We ran GAM on a neutral Sn monovacancy (VSn) in nickel zirconium tin oxide Ni2ZrSnO6 (space group R3) (40-atom supercell) (remark: not the ground state; doubtful: the moment doesn't fit the electron count, so bands are partly filled on this k-mesh) and found that its calculated gap between the highest occupied and lowest unoccupied levels is 0.000 eV.
When a Hg atom occupying an In lattice site (HgIn) (site 1 of 4) in indium gallium aluminum nitride In4GaAl2N7 (space group Cm) (on 1 of 8 sublattice sites) is calculated with DFT-LDA, the calculated gap between the highest occupied and lowest unoccupied levels is 0.000 eV.
We ran hybrid DFT (HSE06) on a W atom occupying a vanadium lattice site (W_{V}) in A15 V3As (on 1 of 24 sublattice sites) and found that its calculated gap between the highest occupied and lowest unoccupied levels is 0.000 eV.
We ran hybrid DFT (HSE06) on a neutral Al monovacancy (VAl) (site 2 of 3) in Al3InB2P6 (space group P1) (24-atom supercell) and found that its calculated gap between the highest occupied and lowest unoccupied levels is 0.000 eV.